Calculated properties

compound & symmetry & case & functional & remark & result \\
\hline
Ba2P2TeO9 & P-1 & interstitial H & r2SCAN with HSE06 band edges & - & trap level E_t − E_v (+/-) 3.32 eV; trap depth E_c − E_t (+/-) 1.84 eV \\
GaInO₄Zn & P2/m & vacancy-Zn pair (V_O–Zn_Ga), an ordered alloy & DFT-r2SCAN & - & trap level E_t − E_v (+/-) 1.95 eV \\
10H-SiC & P3m1 & Al on C's site, site 1b at 1/3 2/3 0.18 & DFT-HSE06 & - & trap level E_t − E_v (3+/2+) 0.11 eV; trap level E_t − E_v (2+/+) 0.71 eV; trap depth E_c − E_t (2+/+) 2.19 eV \\
Cd₂HgS₂Se & Cmc2₁ & Li substitutional on Hg (Li_Hg) & DFT-HSE06 & further charges may be stable & trap level E_t − E_v (0/-) 0.05 eV; trap depth E_c − E_t (0/-) 1.34 eV \\
bixbyite In₂O₃ & Ia3̄ & vacancy-Ga pair (V_In–Ga_In) & DFT-r2SCAN & - & trap level E_t − E_v (0/-) 1.41 eV; trap level E_t − E_v (-/3-) 1.45 eV \\
CdSe₂Zn & I4̄2d & N substitutional on Se (N_Se) & r2SCAN+rVV10 with HSE06 band edges & - & trap level E_t − E_v (0/-) 0.07 eV; trap depth E_c − E_t (0/-) 1.83 eV \\
AsCd₂P₃Si₂ & C2 & interstitial H (Hᵢ) & r2SCAN with HSE06 band edges & - & trap level E_t − E_v (+/-) 1.23 eV; trap depth E_c − E_t (+/-) 0.68 eV \\
B1 MgO & - & H-Ga pair (Hᵢ–Ga_Mg) & DFT-HSE06 & - & trap level E_t − E_v (2+/0) 4.12 eV; trap depth E_c − E_t (2+/0) 2.43 eV; trap level E_t − E_v (0/2-) 6.23 eV; trap depth E_c − E_t (0/2-) 0.31 eV \\